1. Zr3V3C (space group Fd-3m): hybrid DFT (HSE06) average DOS within approximately ±0.4 eV of the Fermi level 0.982 states/eV per atom
2. Al2Ru3Nb (space group P4/mmm): r2SCAN+D3(BJ) average DOS within approximately ±0.4 eV of the Fermi level 0.412 states/eV per atom
3. VIr3 (space group Pm-3m), Pt substituting for V, 1 in 8: SOGGA average DOS within approximately ±0.4 eV of the Fermi level 0.719 states/eV per atom
4. Mn3Sr2As2O2 (space group C2/m), P_As defect, 1 in every 8 substituted: hybrid DFT (HSE06) (remark: doubtful: the cell isn't fully relaxed) average DOS within approximately ±0.4 eV of the Fermi level 0.122 states/eV per atom, spin polarization ratio near the Fermi energy -30.27 %, net spin magnetic moment per cell 58.86 μ_B, maximum local spin moment 4.527 μ_B
5. MoTa2 (space group P-3m1): SCAN+rVV10 average DOS within approximately ±0.4 eV of the Fermi level 0.961 states/eV per atom
6. SrCa2Cu2 (space group P4/mbm), La substituting for Sr, 1 in 6: hybrid DFT (HSE06) average DOS within approximately ±0.4 eV of the Fermi level 0.586 states/eV per atom
7. Ba8Sb5Te (space group I-4), neutral Te_Sb defect (site 1 of 2), 28 atoms/cell: OFR2 (remark: doubtful: the average over energy may be far from the value at the Fermi level itself, and can even change the other way) average DOS within approximately ±0.4 eV of the Fermi level 0.640 states/eV per atom
8. Ta3Si (space group P1), Nb_Ta defect (4-fold site), 1 in every 24 substituted: DFT (PBEsol) (remark: doubtful: it relaxed to a cell whose proportions differ from the given one's by over 8%) average DOS within approximately ±0.4 eV of the Fermi level 0.674 states/eV per atom
9. WMo2C3 (space group P-62m), N substituting for C, 1 in 18: HISS average DOS within approximately ±0.4 eV of the Fermi level 0.096 states/eV per atom
10. AlSc2N (space group P6_3/mmc): r2SCAN+SOC average DOS within approximately ±0.4 eV of the Fermi level 0.507 states/eV per atom
11. Ga3InAsSb3 (space group Cm), neutral V_In defect, 32 atoms/cell: HISS average DOS within approximately ±0.4 eV of the Fermi level 0.306 states/eV per atom
12. Ti3Co4Cu (space group R-3m), Fe substituting for Co (next to 6 Co, 3 Cu and 5 Ti), 1 in 16: vdW-DF3-opt2 average DOS within approximately ±0.4 eV of the Fermi level 0.748 states/eV per atom
13. Y2IrNi3 (space group R-3m), neutral Ir vacancy, 24-atom cell: DFT (PBEsol) average DOS within approximately ±0.4 eV of the Fermi level 0.795 states/eV per atom
14. NiAs-type aluminum phosphide, S_P defect, 1 in every 24 substituted: DFT (PBEsol) average DOS within approximately ±0.4 eV of the Fermi level 0.132 states/eV per atom
15. Ti2WZr2C5 (space group R3m), P_C defect (next to 3 Ti and 3 W), 1 in every 20 substituted: r2SCAN+D3(BJ) average DOS within approximately ±0.4 eV of the Fermi level 0.185 states/eV per atom
16. SnZnCSe (space group I2_12_12_1): DFT (r2SCAN) average DOS within approximately ±0.4 eV of the Fermi level 0.026 states/eV per atom
17. In3S4 (space group P-1), Se_S defect (5-fold site), 1 in every 20 substituted: hybrid DFT (HSE06) average DOS within approximately ±0.4 eV of the Fermi level 0.149 states/eV per atom
18. Pt5SSe4Te5 (space group P3m1), P_Se defect (site 4 of 4), 1 in every 12 substituted: HISS average DOS within approximately ±0.4 eV of the Fermi level 0.236 states/eV per atom
19. Al5Cu2 (space group R-3m), neutral Al_Cu defect, 49 atoms/cell: r2SCAN+rVV10 average DOS within approximately ±0.4 eV of the Fermi level 0.330 states/eV per atom
20. Sr3Sn4Sb (space group I4/mcm), La substituting for Sr (11-fold site), 1 in 12: DFT (r2SCAN) average DOS within approximately ±0.4 eV of the Fermi level 0.423 states/eV per atom
21. GaZr2N (space group R3m), neutral V_N defect, 28 atoms/cell: r2SCAN-L average DOS within approximately ±0.4 eV of the Fermi level 0.539 states/eV per atom
22. PtMn2Ti (space group P4/mmm), Mo_Ti defect, 1 in every 8 substituted: DFT (PBEsol) average DOS within approximately ±0.4 eV of the Fermi level 1.152 states/eV per atom, net spin magnetic moment per cell 0.036 μ_B, maximum local spin moment 2.325 μ_B
23. Ni9FeZr2 (space group P4/mmm), neutral V_Fe defect, 48 atoms/cell: DFT (PBEsol) average DOS within approximately ±0.4 eV of the Fermi level 0.647 states/eV per atom, spin polarization ratio near the Fermi energy -22.42 %, net spin magnetic moment per cell 15.72 μ_B, maximum local spin moment 2.995 μ_B
24. Mo2Nb3 (space group I4/mmm), Fe_Mo defect, 1 in every 10 substituted: r2SCAN-L average DOS within approximately ±0.4 eV of the Fermi level 0.743 states/eV per atom